Simulation summary

* Ge2SiN4 (P21/m): LAK calculated direct band gap 3.616 eV
* L12 InLa3: r²SCAN+SOC softest optical mode frequency at q = 0 (negative if unstable) 28.33 cm^-1
* C (Fd-3m): LAK (remark: without LO-TO splitting) maximum zone-center phonon frequency (no LO-TO splitting) 1341 cm^-1; vs measured: highest zone-centre phonon = 1332 cm⁻¹ (diamond, single crystal, T2g, Raman)
* CrFe2Ga4Ge4W (I-42m, no. 121): DFT (LDA) net spin moment 0.37 μB per atom
* Al2GaIn3N6 (P3m1, no. 156), P3m1 ordered phase, 0% dissimilar pairs: HSE06@PBE calculated band gap 1.42 eV
* Co2Pd (I4/mmm, no. 139): MACE-MPA-0 (machine-learned potential) ΔHf 0.04 eV atom⁻¹
* TaWAl4 (Cmmm): DFT-PBEsol volume 15.6 Å^3/atom
* Sr2RuSnO6 (I4/m), at 10 GPa: HSEsol net spin moment 0.20 μB per atom